Simulation summary

Pd13Cu3 [No. 38], Pt substitutional on Pd (site 3 of 7), 1 out of 26 | PET-OMat-S (machine-learned potential) | substitution energy -0.14 eV
HfNb2C2 [No. 12], Zr substitutional on Hf, 1 out of 7 | r²SCAN | substitution energy 0.00 eV
GaAl5 [No. 164], Ge substitutional on Ga, 1 out of 4 | r²SCAN | substitution energy 0.45 eV
Ti2NbMn3 [No. 123], vanadium substitutional on Ti, 1 out of 8 | MACE-MPA-0 (machine-learned potential) | substitution energy -0.08 eV
Hf2Ge [No. 140], Be substitutional on Ge, 1 out of 8 | r²SCAN | substitution energy 1.70 eV
HfMoPt4Si6 [No. 6], Al substitutional on Si (next to 2 Hf, 2 Mo and 2 Pt), 1 out of 12 | HSE | substitution energy 0.49 eV
TiCoGe [No. 157], Bi substitutional on Co, 1 out of 9 | r²SCAN (remark: doubtful: the cells may be in different spin or electronic states, so their differences needn't come from the stated change) | substitution energy 3.40 eV
Bi2OS2 [No. 67], Sb substitutional on S (4-fold site), 1 out of 12 | r²SCAN+D3(BJ) | substitution energy 2.28 eV
Ir2Zn2Ga [No. 127], In substitutional on Zn, 1 out of 12 | r²SCAN+SOC (remark: doubtful: it includes the strain energy of another functional's geometry) | substitution energy 0.25 eV
zinc-blende Si0.5Ge0.5, Se substitutional on Ge, 1 out of 27 | GGA-PBEsol (remark: doubtful) | substitution energy 1.07 eV
Ta3AlC2 [P63/mmc], Na substituting for Ta (3-fold site), 1 in 24 | HSE (remark: doubtful: it includes the strain energy of another functional's geometry) | substitution energy 3.54 eV
Pt3NiCuAl3 [No. 146], Pd substitutional on Ni, 1 out of 4 | optB86b-vdW (remark: doubtful: it includes the strain energy of another functional's geometry) | substitution energy -0.62 eV
TiSn2S2Se4 [No. 164], Zr substitutional on Ti, 1 out of 4 | r²SCAN+D3(BJ) | substitution energy -0.94 eV
UCoAs2 [No. 129], La substitutional on U, 1 out of 8 | r²SCAN (remark: doubtful: it includes the strain energy of another functional's geometry) | substitution energy -2.55 eV
tetragonal SrCuO2, Ge substitutional on Cu, 1 out of 8 | r²SCAN (remark: doubtful) | substitution energy -1.20 eV
NbSnS3Se [P3m1], Pb substituting for Sn (next to 6 S), 1 in 6 | r²SCAN+D3(BJ) | substitution energy 1.49 eV
W2TiMoS8 [No. 156], Bi substitutional on Mo, 1 out of 4 | r²SCAN+D3(BJ) | substitution energy 6.43 eV
Pb2ZrNbO6 [No. 160], Bi substitutional on Pb (site 1 of 2), 1 out of 8 | PET-OMAD-S (machine-learned potential) | substitution energy 1.12 eV
Ti2RhPtCu2Al2 [No. 115], Ag substitutional on Pt, 1 out of 4 | HSE | substitution energy 2.66 eV
CaP [No. 189], As substitutional on P (site 2 of 2), 1 out of 36 | PET-OMat-S (machine-learned potential) | substitution energy 0.11 eV
ordered In0.375Ga0.625Te0.5Se0.5 [No. 6], I substitutional on Se (site 4 of 4), 1 out of 8 | HSE06+D3(BJ) (remark: doubtful: it includes the strain energy of another functional's geometry) | substitution energy 1.21 eV
Mg2HfIn [No. 123], Zr substitutional on Hf, 1 out of 8 | GGA-PBEsol | substitution energy -0.47 eV
SnSb4Se7 [No. 11], Al substitutional on Sn, 1 out of 4 | rVV10 | substitution energy 0.20 eV
Cs4AgI3 [No. 65], Te substitutional on I (site 2 of 2), 1 out of 12 | GGA-PBEsol | substitution energy 2.63 eV